- ThCoC2 in Amm2, neutral C vacancy, C-rich: DFT-r2SCAN ΔEf 1.85 eV